We ran r2SCAN on HSE06 geometries on Ga on Al's site next to Y on Al's site in wurtzite AlN in P63mc (charge +1, spin 1/2, about C1 symmetry, nucleus: N with 3 Al at 1.88 to 1.90 Å and 1 Ga at 1.90 Å, 2.85 Å from the atom with the most spin) (remark: in a test radical the isotropic part was over 25% off the all-electron value) and found that its isotropic ¹⁴N hyperfine coupling a is 4.23 MHz and its axial ¹⁴N hyperfine coupling b (A∥ = a + 2b) is 4.40 MHz.